4H-SiC (P63mc), As on Si's site next to interstitial N, 4H polytype, charge +1, spin 1/2, on the quasi-cubic site of Si, about C1 symmetry, nucleus: C with 3 Si at 1.87 to 1.92 Å and 1 As at 1.89 Å, 2.84 Å from the atom with the most spin / DD-PBE0 on HSE06 geometries / ¹³C isotropic hyperfine parameter a_iso 13.1 MHz / dipolar ¹³C hyperfine coupling constant T (A∥ = a_iso + 2T) 3.03 MHz / Voronoi atomic spin population ρ 0.026 electrons